{"compound": "rock-salt TiN", "space_group": "Fm-3m, cubic", "system": "(110) plane strained biaxially by +1.5%", "method": "PBEsol", "density of states within about 0.2 eV of the Fermi level [states/eV per atom]": 0.433, "mean Fermi velocity [10⁵ m/s]": 6.893}
{"compound": "monoclinic GeSi5N8", "space_group": "Pm, monoclinic", "system": "strained +3.38% in shear between [001] and [010]", "method": "PBE", "hole mass (harmonic mean over directions) [m_e]": 1.099, "energy relative to the unstrained cell [meV/atom]": 3.588, "shear stress [GPa]": 3.095}